Calculations on C8H7BrO2 in P2_1 with r²SCAN+rVV10 yield a mean Bader basin volume V_Bader of C of 9.7 Å³, a mean Bader basin volume V_Bader of H of 5.1 Å³, a mean Bader basin volume V_Bader of O of 15.5 Å³ and a mean Bader basin volume V_Bader of Br of 39.0 Å³.